Computed values

[transition-state theory on HSE06-D3(BJ)//r2SCAN+rVV10] amorphous SiO2 surface bearing 4.1 OH groups per nm², reaction O-H* + Ru(dmbd)(CO)3 → O-Ru(CO)3(dmbd·H)* (Ru(dmbd)(CO)3 = tricarbonyl(2,3-dimethylbutadiene)ruthenium) at a full inhibitor layer of acetic acid (bound by AcOH + OH* → C2H3O2* + H2O; 3.4 per nm²), less one molecule per cell,, 1.45 nm² slab cell, gas phase at 10 Pa (remark: not checked against measurements; one patch of a glass that a learned potential made; the slab has a lower form; with estimated vibrations): Arrhenius parameter E_a for the rate constant from the adsorbed state at 250 °C = 1.33 eV, log10 of the rate constant from the adsorbed state in s⁻¹ at 250 °C = -0.1, log10 of the backward rate constant (s⁻¹) at 250 °C = 3.5, lg(r_f / s⁻¹) per site, reverse reaction excluded, T = 250 °C = -8.2
[transition-state theory on rev-vdW-DF2//r2SCAN+rVV10] clean (0001) facet of Ru, reaction RuCpEt(CO)2 → C9H9O2Ru* + H* (by C-H scission; RuCpEt(CO)2 = dicarbonyl(cyclopentadienyl)(ethyl)ruthenium), 1.01 nm² slab cell, gas phase at 10 Pa (remark: this method missed its lab check on sticking probabilities; a lower path may exist; with estimated vibrations): Arrhenius parameter E_a for the rate constant from the adsorbed state at 250 °C = 0.06 eV, log10 of the rate constant from the adsorbed state in s⁻¹ at 250 °C = 12.3, log10 of the backward rate constant (s⁻¹) at 250 °C = 7.1, log10 of the reaction probability at 250 °C = 0.0
[transition-state theory on optB88-vdW//r2SCAN+rVV10] W(110)-(2×1)-O (0.5 ML, threefold hollow sites), reaction H2 → H* + H*, 1.13 nm² slab cell, gas phase at 10 Pa (remark: r2SCAN+rVV10 missed its lab check on barriers; the saddle may be that of another motion; with estimated vibrations): Arrhenius parameter E_a for the rate constant from the adsorbed state at 250 °C = 0.12 eV, log10 of the rate constant from the adsorbed state in s⁻¹ at 250 °C = 9.3, log10 of the backward rate constant (s⁻¹) at 250 °C = 5.8, log10 of the reaction probability at 250 °C = -2.4
[transition-state theory on rev-vdW-DF2//r2SCAN+rVV10] amorphous WO3 with 4.1 OH per nm² (a model of tungsten's native oxide), reaction O-H* + Ru(EtCp)2 → O-Ru(EtCp)* + EtCpH (Ru(EtCp)2 = bis(ethylcyclopentadienyl)ruthenium) at a full inhibitor layer of (dimethylamino)trimethylsilane (bound by SiMe3(NMe2) + H* → SiC3H9* + C2H7N; 2.7 per nm²), 1.46 nm² cell, gas at 10 Pa (remark: not checked against measurements; a higher saddle may lie on the way; an unconfirmed saddle; one patch of a glass that a learned potential made; with estimated vibrations): Arrhenius parameter E_a for the rate constant from the adsorbed state at 250 °C = 3.61 eV, log10 of the rate constant from the adsorbed state in s⁻¹ at 250 °C = -21.6, log10 of the backward rate constant (s⁻¹) at 250 °C = 10.4, log10 of the reaction probability at 250 °C = -35.1
[transition-state theory on HSE06-D3(BJ)//r2SCAN+rVV10] amorphous Ta2O5 surface bearing 4.7 OH groups per nm², reaction OH* + BuSH → SBu* + H2O (BuSH = butanethiol), 1.27 nm² slab cell, gas phase at 10 Pa (remark: r2SCAN+rVV10 missed its lab check on sticking probabilities; a lower path may exist; one patch of a glass that a learned potential made; the slab has a lower form): Arrhenius parameter E_a for the rate constant from the adsorbed state at 250 °C = 1.03 eV, log10 of the rate constant from the adsorbed state in s⁻¹ at 250 °C = 2.4, log10 of the backward rate constant (s⁻¹) at 250 °C = 7.0, log10 of the reaction probability at 250 °C = -3.7
[transition-state theory on optB88-vdW//r2SCAN+rVV10] clean C54-TiSi2(001), reaction Hf(NMe2)4 → C8H23HfN4* + H* (by C-H scission; Hf(NMe2)4 = tetrakis(dimethylamido)hafnium) at a full inhibitor layer of 3-hexyne (bound by hexyne → C6H9* + H*; 2.6 per nm²), less one molecule per cell,, 1.57 nm² slab cell, gas phase at 10 Pa (remark: not checked against measurements; from a constrained structure, not a true saddle; the slab has a lower form; with estimated vibrations): Arrhenius parameter E_a for the rate constant from the adsorbed state at 250 °C = 1.18 eV, log10 of the rate constant from the adsorbed state in s⁻¹ at 250 °C = 1.8, log10 of the backward rate constant (s⁻¹) at 250 °C = 1.1, log10 of the reaction probability at 250 °C = -4.8
[transition-state theory on optB88-vdW//r2SCAN+rVV10] a-Si3N4 slab terminated by NH2 (4.3 nm⁻²) and NH (4.3 nm⁻²), reaction [C2HN3]H* + RuO4 → [C2HN3]ORuO2(OH)* at a full inhibitor layer of 1,2,4-triazole (bound by triazole + NH2* → C2H2N3* + NH3; 3.4 per nm²), less one molecule per cell,, 1.16 nm² slab cell, gas phase at 10 Pa (remark: not checked against measurements; its edge-sharing tetrahedra may be unusually reactive; one patch of a glass that a learned potential made; the slab has a lower form; with estimated vibrations): Arrhenius parameter E_a for the rate constant from the adsorbed state at 250 °C = 1.11 eV, log10 of the rate constant from the adsorbed state in s⁻¹ at 250 °C = 1.2, log10 of the backward rate constant (s⁻¹) at 250 °C = -4.6, log10 of the reaction probability at 250 °C = -8.5
[transition-state theory on optB88-vdW//r2SCAN+rVV10] bare Mo(110), reaction aniline → NHPh* + H* (by N-H scission), 1.12 nm² cell, gas at 10 Pa (remark: r2SCAN+rVV10 missed its lab check on sticking probabilities): Arrhenius parameter E_a for the rate constant from the adsorbed state at 250 °C = 0.75 eV, log10 of the rate constant from the adsorbed state in s⁻¹ at 250 °C = 6.2, log10 of the backward rate constant (s⁻¹) at 250 °C = 2.6, log10 of the reaction probability at 250 °C = 0.0
[transition-state theory on r2SCAN+rVV10] clean (111) facet of Cu, reaction Ru(EtCp)2 → C14H17Ru* + H* (by C-H scission; Ru(EtCp)2 = bis(ethylcyclopentadienyl)ruthenium) at a full inhibitor layer of diethyl sulfide (bound by Et2S → C4H9S* + ½ H2; 2.7 per nm²), 1.48 nm² slab cell, gas phase at 10 Pa (remark: not checked against measurements; an unconfirmed saddle; the inhibitors move aside, over an unknown barrier; with estimated vibrations): Arrhenius parameter E_a for the rate constant from the adsorbed state at 250 °C = 1.50 eV, log10 of the first-order pre-exponential factor for reaction of the adsorbed species in s⁻¹ at 250 °C = 13.9, log10 of the rate constant from the adsorbed state in s⁻¹ at 250 °C = -0.6, log10 of the backward rate constant (s⁻¹) at 250 °C = 6.1, log10 of the reaction probability at 250 °C = -13.6
[transition-state theory on ωB97M-V//r2SCAN+rVV10] amorphous HfO2 surface bearing 6.7 OH groups per nm², reaction [C4H9S]* + HfI4 → I* + [C4H9S]HfI3 at a full inhibitor layer of butanethiol (bound by BuSH + OH* → C4H9S* + H2O; 3.3 per nm²), 1.19 nm² slab cell, gas phase at 10 Pa (remark: not checked against measurements; from a constrained structure, not a true saddle; one patch of a glass that a learned potential made; with estimated vibrations): Arrhenius parameter E_a for the rate constant from the adsorbed state at 250 °C = 0.75 eV, log10 of the rate constant from the adsorbed state in s⁻¹ at 250 °C = 5.9, log10 of the reaction probability at 250 °C = 0.0
[transition-state theory on r2SCAN+rVV10] model native oxide of Cu: Cu2O(100), bridging OH coverage 5.6 per nm², reaction [C2H3O2]* + Ru(tmm)(CO)3 → [C2H3O2]Ru(tmm)(CO)2* + CO (Ru(tmm)(CO)3 = tricarbonyl(trimethylenemethane)ruthenium) at a full inhibitor layer of acetic acid (bound by AcOH + OH* → C2H3O2* + H2O; 5.6 per nm²), 1.43 nm² slab cell, gas phase at 10 Pa (remark: not checked against measurements; an unconfirmed saddle; with estimated vibrations): Arrhenius parameter E_a for the rate constant from the adsorbed state at 250 °C = 1.95 eV, log10 of the first-order pre-exponential factor for reaction of the adsorbed species in s⁻¹ at 250 °C = 12.4, log10 of the rate constant from the adsorbed state in s⁻¹ at 250 °C = -6.5, log10 of the backward rate constant (s⁻¹) at 250 °C = 7.0, log10 of the reaction probability at 250 °C = -20.6
[transition-state theory on r2SCAN+rVV10] amorphous Al2O3 surface bearing 7.2 OH groups per nm², reaction O-H* + MoOCl4 → O-MoOCl3* + HCl, 1.11 nm² slab cell, gas phase at 10 Pa (remark: this method missed its lab check on sticking probabilities; includes a surface proton's move; one patch of a glass that a learned potential made; other bonds change too; the slab has a lower form): Arrhenius parameter E_a for the rate constant from the adsorbed state at 250 °C = 0.22 eV, log10 of the first-order pre-exponential factor for reaction of the adsorbed species in s⁻¹ at 250 °C = 13.1, log10 of the rate constant from the adsorbed state in s⁻¹ at 250 °C = 11.0
[transition-state theory on optB88-vdW//r2SCAN+rVV10] hydroxylated monoclinic ZrO2(-111) facet bearing 4.5 bridging OH groups per square nanometer, reaction O-H* + HfI4 → O-HfI3* + HI, 1.33 nm² slab cell, gas phase at 10 Pa (remark: r2SCAN+rVV10 missed its lab check on sticking probabilities; a lower path may exist; includes a rearrangement of the surface; other bonds change too): Arrhenius parameter E_a for the rate constant from the adsorbed state at 250 °C = 1.01 eV, log10 of the rate constant from the adsorbed state in s⁻¹ at 250 °C = 3.4
[transition-state theory on rev-vdW-DF2//r2SCAN+rVV10] pristine TiN(100), reaction [CHO2]* + Ru(EtCp)2 → EtCp* + [CHO2]Ru(EtCp)* (Ru(EtCp)2 = bis(ethylcyclopentadienyl)ruthenium) at a full inhibitor layer of HCOOH (bound by HCOOH → CHO2* + ½ H2; 5.6 per nm²), 1.78 nm² slab cell, gas phase at 10 Pa (remark: not checked against measurements; from a constrained structure, not a true saddle; with estimated vibrations): Arrhenius parameter E_a for the rate constant from the adsorbed state at 250 °C = 3.81 eV, log10 of the rate constant from the adsorbed state in s⁻¹ at 250 °C = -23.2, log10 of the reaction probability at 250 °C = -35.7